Calculated properties

At the LDA level, a sheet of Ga6TeSe2S3 shows a calculated band gap E_g of 1.62 eV. At the HSE06@PBE level, Ba₂PbAs₂O₈ (P1, triclinic) shows a calculated band gap E_g of 5.02 eV. According to LDA, the (001) surface of Ge (P43212) (5.3 Å film, hydrogen-capped) has an electron affinity χ of 3.01 eV. According to PET-MAD-S 1.6 (machine-learned potential), a neutral Ga vacancy in A15 Nb3Ga (Pm-3n) (32-atom cell, Nb-rich) has a ΔE_f of 2.73 eV. At the PW91 level, Pb₂SiGeO₈ (Pm, monoclinic) shows an electron effective mass of 0.28 m_0. According to rev-vdW-DF2, Mo₄S₃Te₅ (Pm, monoclinic) has a calculated largest energy gap near the Fermi level of 0.524 eV and a calculated gap between the highest occupied and lowest unoccupied levels of 0.524 eV. According to MACE-MPA-0 (machine-learned potential), a neutral Zr vacancy (VZr) (next to 6 C) in Zr₂CN (P3̄m1, trigonal) (36-atom simulation cell, with respect to the elemental phases) has a ΔE_f of 7.45 eV. According to r²SCAN+rVV10, a neutral Al vacancy in AlSc4N5 (R-3m) (40-atom cell, from the pure elements) (remark: doubtful: it includes the strain energy of another functional's geometry) has a ΔE_f of 8.57 eV. According to PET-MAD-S 1.6+D3(BJ) (machine-learned potential), Al₄P₃As (Amm2, orthorhombic) has a ΔH_f of -0.68 eV/atom. According to LDA, NbSe₂ (P6₃/mmc, hexagonal) has an electronic density of states near the Fermi level (within about 0.2 eV) of 0.927 states/eV per atom. According to MACE-MPA-0 (machine-learned potential), Co₃Pt₂Cu₃ (P4̄m2, tetragonal) has a K_0 of 173 GPa. At the r²SCAN+D3(BJ) level, a (111) film of Rb2SbCl6 (about 12 Å thick) shows a WF of 5.27 eV. At the r2SCAN level, rock-salt NbC (Fm3̄m, cubic) shows an electronic density of states near the Fermi level (within about 0.2 eV) of 0.345 states/eV per atom and a ⟨v_F⟩ of 8.575 10⁵ m/s. At the r2SCAN level, a NbMnP(010) slab (Pnma, orthorhombic) (thickness t = 5.4 Å) (remark: doubtful: it includes the strain energy of another functional's geometry) shows a surface energy of 2.18 J/m2. At the r2SCAN level, a neutral In vacancy (VIn) in InAs (supercell size: 32 atoms) (remark: doubtful: the moment doesn't fit the electron count, so bands are partly filled on this k-mesh) shows a M_tot per cell of 1.889 μ_B and a maximum local spin moment of 0.163 μ_B. According to r2SCAN, the (100) surface of tetragonal WO3 (P4/ncc) (7.9 Å film) has an electron affinity χ of 6.94 eV. In experiments on WO3 (P21/c), the electron affinity is 6.4 eV. According to optB88-vdW, neutral interstitial O (Oᵢ) in CrOCl (Pmmn, orthorhombic) (24-atom simulation cell, with respect to the elemental phases) (remark: doubtful: it includes the strain energy of another functional's geometry) has a ΔE_f of 0.46 eV. According to r2SCAN, neutral interstitial Sc (Scᵢ) in ScAgGe (P31m, trigonal) (27-atom simulation cell, with respect to the elemental phases) (remark: doubtful: a label or description may not fit the structure that was computed) has a ΔE_f of 3.11 eV. According to PBE, AgAlTe₂ (R3̄m, rhombohedral) has an a-axis lattice constant of 4.092 angstrom, a c of 20.73 angstrom, a volumetric mass density of 6.465 g/cm³, a mean nearest-neighbour (NN) spacing of 2.889 angstrom and a minimum distance between any two atoms of 2.849 angstrom. According to PET-OMat-S (machine-learned potential), a two-dimensional (2D) nanosheet of 1T-TaS₂ (1 layer thick) (remark: doubtful: it includes the strain energy of another functional's geometry) has a ΔH_f of -1.04 eV/atom. At the HSE03 level, Ta₃NbP₄ (C2, monoclinic) (remark: doubtful: it includes the strain energy of another functional's geometry) shows an enthalpy of mixing ΔH_mix from the I41md end members NbP and TaP of -0.904 meV per atom. At the PBEsol level, PdAuSn₈ (C222, orthorhombic) shows a K_0 of 65 GPa. According to vdW-DF-C09, SrCaZnWO₆ (Pc, monoclinic) has an atomic volume of 12.1 Å³/atom. According to LDA, the (001) surface of FeSi-type RuSi (P213) (9.5 Å film) (remark: doubtful: it includes the strain energy of another functional's geometry) has a surface energy of 2.53 J/m2.